DFT results

formula & system & theory & remark & energy of the transition state less that on the clean surface, both relative to the gas [eV] \\
\hline
elementary step CH$_{3}$CH$_{2}$I* → CH$_{3}$CHI* + H* on PF$_{3}$-covered Rh(111) with 3.0 preadsorbed PF$_{3}$ per nm² & 1.01 nm² cell & RPBE//rev-vdW-DF2 & the barrier may be too high, as the path starts above the reactants' lowest state; only an estimate, as no saddle converged; a reactant or product has no intact minimum; the clean surface's value is doubtful; further bonds break past the saddle & 0.85 \\
the reaction Ru(Me-amd)2(CO)2* → Ru(CH3NC(CH3)NCH2)(Me-amd)(CO)2* + H* on Ru(10-15) precovered with 5.9 Si per nm² & 1.69 nm² cell, Me-amd: N,N'-dimethylacetamidinate & rev-vdW-DF2 & this method missed its lab check on clean surfaces' barriers; it binds differently on the clean surface & 3.17 \\
formation of NH$_{2}$* and H* from NH$_{3}$* on the Ir(211) slab with Cp preadsorbed at a surface density of 1.6 nm⁻² & 1.82 nm² cell & rev-vdW-DF2 & this method missed its lab check on clean surfaces' barriers; the clean surface's cell may differ in width & 0.34 \\
the reaction CH3CH(CH3)OH* → CH3CH(CH2)OH* + H* on Mo(110) precovered with 2.3 (Cp) per nm² & 1.75 nm² cell & RPBE//rev-vdW-DF2 & the clean surface's cell may differ in width & 0.57 \\